DFT-LDA predicts that La-substituted rutile TiO2 (8-f.u. supercell, 2 La_Ti, 1 oxygen vacancy) (most energetically favorable configuration examined, (101) film epitaxially constrained to the SnO2 lattice, symmetry P1, ideal rutile parent-cell axes) (remark: not checked against measurements; the rutile cell is probably only metastable; the rutile cell is partly reconstructed; for one orientation of the dopants; undoped rutile TiO2 comes out much too soft; includes local shifts around the defects) has a mean polar displacement of Ti along a of 0.014 Å, a mean polar displacement of Ti along b of 0.011 Å, a mean polar displacement of Ti along c of 0.061 Å and an ionic polarization from formal charges of 11.5 μC/cm².

DFT-LDA predicts that perovskite SrTiO3 with 2 Ga for Ti and 1 O vacancy in 4 formula units (lowest arrangement found, stress-free, space group Amm2, pseudocubic axes a ≤ b ≤ c) (remark: not checked against measurements; its symmetry isn't settled; omits the quantum motion that keeps real SrTiO3 non-polar; includes local shifts around the defects) has a mean polar displacement of Ti along a of 0.000 Å, a mean polar displacement of Ti along b of 0.000 Å, a mean polar displacement of Ti along c of 0.066 Å and an ionic polarization from formal charges of 6.4 μC/cm².

r2SCAN+rVV10 gives rutile TiO2 codoped with 1 Al_Ti and 1 F_O per 8 f.u. ((110) film, +2% biaxial misfit strain, most stable of the configurations tested, P1 phase, ideal rutile frame with a ≤ b) (remark: not checked against measurements; undoped rutile TiO2 comes out much too soft; includes local shifts around the defects) a mean polar displacement of Ti along a of 0.001 Å, a mean polar displacement of Ti along b of 0.011 Å and a mean polar displacement of Ti along c of 0.009 Å.

DFT-LDA predicts that Si-doped anatase TiO2 (1 Si replacing Ti per 8 f.u.) ((101) film at +2% biaxial strain, space group Cm, the ideal anatase cell's axes) (remark: not checked against measurements; includes local shifts around the defects) has a mean polar displacement of Ti along a of 0.004 Å, a mean polar displacement of Ti along b of 0.000 Å, a mean polar displacement of Ti along c of 0.009 Å and an ionic polarization from formal charges of 1.5 μC/cm².